Crystal & Space group & Theory & Maximum dynamically screened moment of a d shell in the paramagnetic state [μB] & Largest instantaneous d-electron local moment [μB] & Quasiparticle mass enhancement \\
\hline
Hf₂TiGa₂ & P4/mbm, No. 127 & PBEsol+DMFT & 0.628 & 1.700 & 1.316 \\